{"compound": "K2SnSe3", "space_group": "P-1", "system": "neutral Se interstitial, 36-atom cell, from the pure elements", "method": "r2SCAN", "defect formation enthalpy ΔHf [eV]": 0.7}
{"compound": "ScHf3Ir12", "space_group": "P4/mmm", "system": "neutral He interstitial, 32-atom cell, from the pure elements", "method": "PBEsol", "defect formation enthalpy ΔHf [eV]": 4.2}
{"compound": "ordered SrAu2Ga1.5Al0.5", "space_group": "P-4m2", "system": "neutral Ga_Au (site 1 of 3), vs. pure elements, 30 atoms/cell", "method": "r2SCAN", "defect formation enthalpy ΔHf [eV]": 0.2}
{"compound": "CsH6AsC2Se2", "space_group": "C2/c", "system": "neutral V_Cs, vs. pure elements, 48 atoms/cell", "method": "HSE06", "remark": "doubtful: it includes the strain energy of another functional's geometry", "defect formation enthalpy ΔHf [eV]": 4.2}
{"compound": "In5CuS4Se4", "space_group": "P-42m", "system": "neutral V_In (next to 4 Se), vs. pure elements, 28 atoms/cell", "method": "HSE06", "remark": "doubtful: it includes the strain energy of another functional's geometry", "defect formation enthalpy ΔHf [eV]": 3.7}
{"compound": "ordered InP0.4As0.2Sb0.4", "space_group": "Cm", "system": "neutral In_P, vs. pure elements, 30 atoms/cell", "method": "PBEsol", "remark": "doubtful: it includes the strain energy of another functional's geometry", "defect formation enthalpy ΔHf [eV]": 1.8}
{"compound": "GaCa5Ge2", "space_group": "I4/mcm", "system": "neutral V_Ga, vs. pure elements, 32 atoms/cell", "method": "SCAN", "remark": "doubtful: it includes the strain energy of another functional's geometry", "defect formation enthalpy ΔHf [eV]": 1.1}
{"compound": "ordered Ga0.75Al0.25P0.375As0.625", "space_group": "Pm", "system": "neutral V_As (site 2 of 5), vs. pure elements, 32 atoms/cell", "method": "SCAN+rVV10", "remark": "doubtful: it includes the strain energy of another functional's geometry", "defect formation enthalpy ΔHf [eV]": 3.9}
{"compound": "Cd4Zn3Se2Te5", "space_group": "R3m", "system": "neutral Cd vacancy (next to 1 Se and 3 Te), 42-atom cell, from the pure elements", "method": "PBEsol", "defect formation enthalpy ΔHf [eV]": 2.1}
{"compound": "ordered TiTa2.5Nb0.5", "space_group": "I4/mmm", "system": "neutral Nb_Ti, vs. pure elements, 32 atoms/cell", "method": "HSE06", "remark": "doubtful: it includes the strain energy of another functional's geometry", "defect formation enthalpy ΔHf [eV]": -0.4}
{"compound": "ordered Cd0.75Zn0.25S", "space_group": "Amm2", "system": "neutral Zn_Cd (site 1 of 2), vs. pure elements, 32 atoms/cell", "method": "HSE06", "defect formation enthalpy ΔHf [eV]": -0.3}
{"compound": "Ni3SrSi2", "space_group": "P63/mmc", "system": "neutral B_i, vs. pure elements, 36 atoms/cell", "method": "WC", "remark": "doubtful: it includes the strain energy of another functional's geometry", "defect formation enthalpy ΔHf [eV]": 1.2}
{"compound": "ordered Ga0.4Al0.6", "space_group": "R-3m", "system": "neutral Al_i, 65-atom supercell, Al-rich conditions", "method": "HSE06", "remark": "doubtful: it includes the strain energy of another functional's geometry", "defect formation enthalpy ΔHf [eV]": 1.7}
{"compound": "InNi8Sc3", "space_group": "R3m", "system": "neutral Ni_Sc (next to 12 Ni and 4 Sc), vs. pure elements, 36 atoms/cell", "method": "PBEsol", "remark": "doubtful: it relaxed to a cell whose proportions differ from the given one's by over 8%", "defect formation enthalpy ΔHf [eV]": 1.2}
{"compound": "A15 Mo3Ge", "space_group": "Pm-3n", "system": "neutral Mo vacancy, 32-atom cell, Ge-rich", "method": "PBEsol", "defect formation enthalpy ΔHf [eV]": 1.7}
{"compound": "PdTl2ClBr3", "space_group": "Amm2", "system": "neutral V_Tl, vs. pure elements, 28 atoms/cell", "method": "PBEsol", "defect formation enthalpy ΔHf [eV]": 1.9}
{"compound": "Fe5Ga3", "space_group": "Cmmm", "system": "neutral Fe-on-Ga antisite (next to 10 Fe and 2 Ga), 32-atom cell, Fe-rich", "method": "r2SCAN", "defect formation enthalpy ΔHf [eV]": 0.3}
{"compound": "AgYSeTe", "space_group": "Cmm2", "system": "neutral V_Ag, vs. pure elements, 32 atoms/cell", "method": "N12", "remark": "doubtful: it includes the strain energy of another functional's geometry", "defect formation enthalpy ΔHf [eV]": 0.7}
{"compound": "ordered Ta0.5Nb0.5As0.5P0.5", "space_group": "Pc", "system": "neutral V_P (next to 4 Nb and 2 Ta), vs. pure elements, 32 atoms/cell", "method": "PBEsol", "defect formation enthalpy ΔHf [eV]": 4.8}
{"compound": "ordered GeS0.5Se0.5", "system": "neutral V_Se in a sheet, vs. pure elements, 32 atoms/cell", "method": "r2SCAN", "remark": "doubtful: it includes the strain energy of another functional's geometry", "defect formation enthalpy ΔHf [eV]": 2.0}
{"compound": "CaMn6As4", "space_group": "P-6m2", "system": "neutral Mn vacancy (11-fold site), 33-atom cell, from the pure elements", "method": "MACE-MPA-0 (machine-learned potential)", "remark": "not the ground state", "defect formation enthalpy ΔHf [eV]": 0.9}
{"compound": "Zr3NbC4", "space_group": "Cmmm", "system": "neutral H interstitial, 32-atom cell, from the pure elements", "method": "r2SCAN+SOC", "defect formation enthalpy ΔHf [eV]": 1.1}
{"compound": "Y8As4P3S", "space_group": "R-3m", "system": "neutral Y vacancy (next to 3 As, 2 P and 1 S), 32-atom cell, from the pure elements", "method": "HSE06", "remark": "doubtful: it includes the strain energy of another functional's geometry", "defect formation enthalpy ΔHf [eV]": 6.0}
{"compound": "NbSeBr3", "space_group": "P2/c", "system": "neutral V_Nb, vs. pure elements, 40 atoms/cell", "method": "rVV10", "defect formation enthalpy ΔHf [eV]": 3.9}
{"compound": "CaIn2Bi", "space_group": "P4/mmm", "system": "neutral Ca-on-Bi antisite, 32-atom cell, from the pure elements", "method": "HSE06", "remark": "doubtful: it includes the strain energy of another functional's geometry", "defect formation enthalpy ΔHf [eV]": 0.4}
{"compound": "Al4NiPt3", "space_group": "P4/mmm", "system": "neutral V_Pt (14-fold site), vs. pure elements, 32 atoms/cell", "method": "r2SCAN", "defect formation enthalpy ΔHf [eV]": 1.1}
{"compound": "ZnRu2V", "space_group": "Fm-3m", "system": "neutral v_Ru, vs. pure elements, 32 atoms/cell", "method": "SevenNet-0 (machine-learned potential)", "defect formation enthalpy ΔHf [eV]": 1.4}
{"compound": "Au5Hf", "space_group": "C2/m", "system": "neutral V_Au (site 2 of 3), 36-atom supercell, Au-rich conditions", "method": "PET-MAD-S 1.6 (machine-learned potential)", "defect formation enthalpy ΔHf [eV]": 0.9}
{"compound": "Rh6WV", "space_group": "P-6m2", "system": "neutral N_i, vs. pure elements, 24 atoms/cell", "method": "PET-OMat-S (machine-learned potential)", "defect formation enthalpy ΔHf [eV]": 1.1}
{"compound": "AgPt6Hf", "space_group": "P4/mmm", "system": "neutral Ag_Pt (next to 2 Ag, 2 Hf and 8 Pt), vs. pure elements, 32 atoms/cell", "method": "r2SCAN+SOC", "remark": "doubtful: it includes the strain energy of another functional's geometry", "defect formation enthalpy ΔHf [eV]": 0.6}
{"compound": "CoGeTe", "space_group": "Pbca", "system": "neutral V_Co, vs. pure elements, 24 atoms/cell", "method": "r2SCAN+rVV10", "defect formation enthalpy ΔHf [eV]": 2.0}
{"compound": "LaMg2Si2", "space_group": "P4/mmm", "system": "neutral Si_i, vs. pure elements, 40 atoms/cell", "method": "MS1", "remark": "doubtful: it includes the strain energy of another functional's geometry", "defect formation enthalpy ΔHf [eV]": 2.6}